AcBN2 [P-1, No. 2] / r2SCAN / mean atoms-in-molecules (AIM) basin volume for Ac: 21.8 Å³ / mean atoms-in-molecules (AIM) basin volume for B: 2.2 Å³ / mean atoms-in-molecules (AIM) basin volume for N: 15.9 Å³
FeSb2Se4 [C2/m, No. 12] / r2SCAN+rVV10 / mean atoms-in-molecules (AIM) basin volume for Fe: 12.3 Å³ / mean atoms-in-molecules (AIM) basin volume for Sb: 23.7 Å³ / mean atoms-in-molecules (AIM) basin volume for Se: 29.4 Å³
Ga2AuPdCa [I-4m2, No. 119] / r2SCAN / mean atoms-in-molecules (AIM) basin volume for Ca: 14.4 Å³ / mean atoms-in-molecules (AIM) basin volume for Pd: 22.4 Å³ / mean atoms-in-molecules (AIM) basin volume for Au: 25.5 Å³ / mean atoms-in-molecules (AIM) basin volume for Ga: 17.9 Å³
PtBaNa2H8 [P-3m1, No. 164] / r2SCAN / mean atoms-in-molecules (AIM) basin volume for Na: 8.9 Å³ / mean atoms-in-molecules (AIM) basin volume for Ba: 29.4 Å³ / mean atoms-in-molecules (AIM) basin volume for Pt: 20.0 Å³ / mean atoms-in-molecules (AIM) basin volume for H: 11.2 Å³
AcNpO5 [Immm] / r2SCAN / mean atoms-in-molecules (AIM) basin volume for Ac: 23.5 Å³ / mean atoms-in-molecules (AIM) basin volume for Np: 13.3 Å³ / mean atoms-in-molecules (AIM) basin volume for O: 17.9 Å³
K2UCl4F2 [P-1] / r2SCAN+U / mean atoms-in-molecules (AIM) basin volume for K: 22.1 Å³ / mean atoms-in-molecules (AIM) basin volume for U: 18.6 Å³ / mean atoms-in-molecules (AIM) basin volume for Cl: 33.5 Å³ / mean atoms-in-molecules (AIM) basin volume for F: 17.5 Å³
C8H24Cl6N2Re [Fm-3m, No. 225] / r2SCAN+rVV10 / mean atoms-in-molecules (AIM) basin volume for N: 7.3 Å³ / mean atoms-in-molecules (AIM) basin volume for H: 6.3 Å³ / mean atoms-in-molecules (AIM) basin volume for Re: 13.4 Å³ / mean atoms-in-molecules (AIM) basin volume for C: 9.6 Å³ / mean atoms-in-molecules (AIM) basin volume for Cl: 31.9 Å³
C6H4CdN6O8Pb2 [C2/c, No. 15] / r2SCAN+rVV10 / mean atoms-in-molecules (AIM) basin volume for Pb: 23.0 Å³ / mean atoms-in-molecules (AIM) basin volume for Cd: 15.2 Å³ / mean atoms-in-molecules (AIM) basin volume for C: 3.9 Å³ / mean atoms-in-molecules (AIM) basin volume for O: 14.7 Å³ / mean atoms-in-molecules (AIM) basin volume for N: 12.8 Å³ / mean atoms-in-molecules (AIM) basin volume for H: 2.0 Å³